the study of doping limits (r²SCAN, against HSE06's band edges) run on VZn₂N₃ (Cmc2₁, no. 36) finished: p-type pinning level E_pin − E_VBM = 1.08 eV, n-type doping limit below the conduction band minimum = -0.44 eV, lower of the n-type and p-type doping limits = -0.44 eV
the study of doping limits (r²SCAN, against HSE06's band edges) run on Y2O2Se (P-3m1) finished: p-type pinning level E_pin − E_VBM = -0.51 eV, n-type doping limit below the conduction band minimum = -0.65 eV
the study of doping limits (r²SCAN+rVV10, against HSE06's band edges) run on Cu₃Bi₂Cs₃O₆ (R3̄m, no. 166) finished: p-type pinning level E_pin − E_VBM = 0.86 eV
the study of doping limits (r²SCAN+rVV10, against HSE06's band edges) run on boron arsenide (BAs) (P6₃mc, no. 186) finished: p-type pinning level E_pin − E_VBM = -1.09 eV, n-type doping limit below the conduction band minimum = -0.02 eV
the study of doping limits (r²SCAN+rVV10, against HSE06's band edges) run on InGaTe2 (P-3m1) finished: p-type pinning level E_pin − E_VBM = -0.66 eV, n-type doping limit below the conduction band minimum = -0.37 eV
the study of doping limits (r²SCAN+rVV10, against HSE06's band edges) run on Sr2AuO3 (C2/m) finished: p-type pinning level E_pin − E_VBM = -0.41 eV, n-type doping limit below the conduction band minimum = 1.81 eV
the study of doping limits (r²SCAN+rVV10, against HSE06's band edges) run on Al₂Mg₅Te₈ (I4̄m2, no. 119) finished: p-type pinning level E_pin − E_VBM = 0.73 eV, n-type doping limit below the conduction band minimum = 0.45 eV, lower of the n-type and p-type doping limits = 0.45 eV
the study of doping limits (r²SCAN, against HSE06's band edges) run on AlZn₆AgTe₂S₆ (Fmm2, no. 42) finished: p-type pinning level E_pin − E_VBM = 1.01 eV, n-type doping limit below the conduction band minimum = 0.98 eV, lower of the n-type and p-type doping limits = 0.98 eV
the study of doping limits (r²SCAN, against HSE06's band edges) run on Ga₂Ca₃P₄ (Pnnm, no. 58) finished: p-type pinning level E_pin − E_VBM = -0.31 eV, n-type doping limit below the conduction band minimum = -0.31 eV
the study of doping limits (r²SCAN+rVV10, against HSE06's band edges) run on DyKSe₂ (R3̄m, no. 166) finished: p-type pinning level E_pin − E_VBM = -0.20 eV, n-type doping limit below the conduction band minimum = -0.76 eV, higher of the two doping limits, each measured into the gap from its band edge = -0.20 eV
the study of doping limits (r²SCAN, against HSE06's band edges) run on zinc blende gallium(III) arsenide finished: p-type pinning level E_pin − E_VBM = -0.92 eV, n-type doping limit below the conduction band minimum = -0.34 eV
the study of doping limits (r²SCAN+rVV10, against HSE06's band edges) run on Li2MgGeSe4 (Pmn21) finished: p-type pinning level E_pin − E_VBM = 0.78 eV, n-type doping limit below the conduction band minimum = 1.21 eV, lower of the n-type and p-type doping limits = 0.78 eV
the study of doping limits (r²SCAN+rVV10, against HSE06's band edges) run on chalcopyrite In₀.₅Al₀.₅As finished: p-type pinning level E_pin − E_VBM = -0.36 eV, n-type doping limit below the conduction band minimum = -0.42 eV
the study of doping limits (r²SCAN, against HSE06's band edges) run on HgCaO₂ (R3̄m, no. 166) finished: p-type pinning level E_pin − E_VBM = -0.21 eV, n-type doping limit below the conduction band minimum = 0.07 eV
the study of doping limits (r²SCAN, against HSE06's band edges) run on RuFeTiSi (F4̄3m, no. 216) finished: p-type pinning level E_pin − E_VBM = -0.54 eV, n-type doping limit below the conduction band minimum = 0.64 eV
the study of doping limits (r²SCAN+rVV10, against HSE06's band edges) run on AlAsS₃ (C2/m, no. 12) finished: p-type pinning level E_pin − E_VBM = 0.44 eV
the study of doping limits (r²SCAN, against HSE06's band edges) run on ordered Ge₀.₁Si₀.₉ (I4̄, no. 82) finished: p-type pinning level E_pin − E_VBM = -1.41 eV, n-type doping limit below the conduction band minimum = -1.32 eV
the study of doping limits (r²SCAN, against HSE06's band edges) run on Ir₈In₇K₁₅O₃₀ (P1̄, no. 2) finished: p-type pinning level E_pin − E_VBM = -2.16 eV, n-type doping limit below the conduction band minimum = 2.18 eV
the study of doping limits (r²SCAN, against HSE06's band edges) run on Al₁₅Ga₁₆Si₂As₃₁ (P1, no. 1) finished: p-type pinning level E_pin − E_VBM = 0.67 eV, n-type doping limit below the conduction band minimum = 0.70 eV, lower of the n-type and p-type doping limits = 0.67 eV
the study of doping limits (r²SCAN, against HSE06's band edges) run on ordered AuIn₀.₅Ga₀.₅O₂ (P3̄m1, no. 164) finished: p-type pinning level E_pin − E_VBM = -2.19 eV, n-type doping limit below the conduction band minimum = 0.01 eV
the study of doping limits (r²SCAN, against HSE06's band edges) run on InS (Pnnm) finished: p-type pinning level E_pin − E_VBM = 0.36 eV
the study of doping limits (r²SCAN, against HSE06's band edges) run on CuK₃O₂ (P4₁2₁2, no. 92) finished: p-type pinning level E_pin − E_VBM = -0.24 eV, n-type doping limit below the conduction band minimum = 0.60 eV
the study of doping limits (r²SCAN+rVV10, against HSE06's band edges) run on AlZnMgAgTe₄ (I4̄, no. 82) finished: p-type pinning level E_pin − E_VBM = 0.50 eV, n-type doping limit below the conduction band minimum = 1.10 eV
the study of doping limits (r²SCAN+rVV10, against HSE06's band edges) run on ordered Mg₀.₂₅Zn₀.₇₅Te₀.₂₅S₀.₇₅ (P3m1, no. 156) finished: p-type pinning level E_pin − E_VBM = -1.12 eV, n-type doping limit below the conduction band minimum = 0.12 eV
the study of doping limits (r²SCAN, against HSE06's band edges) run on BeZn₃O₄ (Pmn2₁, no. 31) finished: p-type pinning level E_pin − E_VBM = 0.28 eV, n-type doping limit below the conduction band minimum = -0.89 eV
the study of doping limits (r²SCAN+rVV10, against HSE06's band edges) run on ScNa₃Ge₂Se₆ (C2, no. 5) finished: p-type pinning level E_pin − E_VBM = 1.06 eV, n-type doping limit below the conduction band minimum = 1.21 eV, lower of the n-type and p-type doping limits = 1.06 eV
the study of doping limits (r²SCAN, against HSE06's band edges) run on RbGe₂SiP₃ (Pmc2₁, no. 26) finished: p-type pinning level E_pin − E_VBM = 1.08 eV, n-type doping limit below the conduction band minimum = 1.09 eV, lower of the n-type and p-type doping limits = 1.08 eV
the study of doping limits (r²SCAN+rVV10, against HSE06's band edges) run on MoNaSeS (P1̄, no. 2) finished: p-type pinning level E_pin − E_VBM = -0.88 eV, n-type doping limit below the conduction band minimum = 0.88 eV
the study of doping limits (r²SCAN, against HSE06's band edges) run on RbErS2 (R-3m) finished: p-type pinning level E_pin − E_VBM = -0.20 eV, n-type doping limit below the conduction band minimum = -0.60 eV
the study of doping limits (r²SCAN, against HSE06's band edges) run on ZnAgLiSiO₄ (Pc, no. 7) finished: p-type pinning level E_pin − E_VBM = 0.85 eV, n-type doping limit below the conduction band minimum = 1.22 eV, lower of the n-type and p-type doping limits = 0.85 eV
the study of doping limits (r²SCAN, against HSE06's band edges) run on Tb₂BaSe₄ (Pnma, no. 62) finished: p-type pinning level E_pin − E_VBM = -0.49 eV, n-type doping limit below the conduction band minimum = -0.84 eV, higher of the two doping limits, each measured into the gap from its band edge = -0.49 eV
the study of doping limits (r²SCAN, against HSE06's band edges) run on Zn4AsS2Br (I-4) finished: p-type pinning level E_pin − E_VBM = 1.00 eV, n-type doping limit below the conduction band minimum = 0.94 eV, lower of the n-type and p-type doping limits = 0.94 eV